Simulation summary

DFT (LDA) predicts that a two-dimensional (2D) nanosheet of rhombohedral GeIn2Te4 [No. 166] (1L) has a formation energy from the elements of -0.2 eV/atom.